{"formula": "cubic indium arsenide", "sg": "F-43m, No. 216", "case": "substitutional erbium on the indium site, using elemental reference phases for the atomic chemical potentials", "xc": "r²SCAN+rVV10 with HSE06 band edges", "remark": "the guest's 4f shell is frozen; not checked against measurements", "formation energy with Fermi level in mid gap [eV]": -1.22, "most stable charge with Fermi level in mid gap [e]": 0.00}
{"formula": "wurtzite AlN with Gd on 16.7% of the cation sites", "case": "(0001) film at -3% biaxial strain, one quasi-random Al40Gd8N48 cell", "xc": "PBEsol", "remark": "not checked against measurements", "longitudinal sound speed along c at open circuit [km/s]": 8.57}